First-principles data

Cu alloyed with La (T = 500 K) by DFT-r2SCAN -> grain boundary segregation free energy -1.93 eV, most negative segregation energy -2.42 eV, volume change per dissolved impurity atom 22.4 Å^3
Cu alloyed with Ba (T = 650 K) by DFT-r2SCAN -> grain boundary segregation free energy -2.26 eV, most negative segregation energy -2.83 eV, volume change per dissolved impurity atom 25.4 Å^3